DFT results

A Ga atom (neighbours O at 1.82, 1.83, 1.83 and 1.84 Å; nearest metal Zn at 2.73 Å) in low-density amorphous InGaZnO$_4$ (4.75 g/cm³) (defect-free, quenched sample 3) was studied in DFT-r2SCAN (remark: not checked against measurements; a learned potential made the glass), where its initial-state contribution to the Ga 1s binding energy shift from the average over Ga atoms in the defect-free film equals -0.37 eV.